Simulation summary

At the r2SCAN+rVV10 level, rhombohedral C4Cl6 in R-3 shows a density ρ of 2.03 g/cm3, an energy relative to the most stable decomposition products of 310 meV atom⁻¹ and a cohesive energy Ec of 3.80 eV atom⁻¹.

According to r²SCAN, tetragonal RbFeZnP2 in I-4m2 has a density ρ of 4.07 g/cm3, an energy relative to the most stable decomposition products of 46 meV atom⁻¹ and a cohesive energy Ec of 3.20 eV atom⁻¹.

According to GGA-PBE, monoclinic Sr2HfZrO6 in P21/c has a density ρ of 6.40 g/cm3 and a cohesive energy Ec of 6.77 eV atom⁻¹.

At the r²SCAN level, Ca6GaSiN2 in P4/mmm shows a density ρ of 2.72 g/cm3, a cohesive energy Ec of 3.71 eV atom⁻¹ and a total DOS at the Fermi energy of 0.17 per eV per atom.

According to r²SCAN, hexagonal MgHg3In2 in P-6m2 has a density ρ of 9.75 g/cm3, an energy relative to the most stable decomposition products of 46 meV atom⁻¹, a cohesive energy Ec of 1.36 eV atom⁻¹ and a total DOS at the Fermi energy of 0.36 per eV per atom.

At the r2SCAN+U level, triclinic Lu5Cr3O12 in P1 shows a density ρ of 8.28 g/cm3 and an energy relative to the most stable decomposition products of 59 meV atom⁻¹.

At the r2SCAN+U level, tetragonal Cr2OF5 in I-4m2 shows a density ρ of 2.81 g/cm3 and an energy relative to the most stable decomposition products of 73 meV atom⁻¹.

At the GGA-PBE level, Ba2Lu2O4Te in P-1 shows a density ρ of 6.70 g/cm3 and a cohesive energy Ec of 5.90 eV atom⁻¹.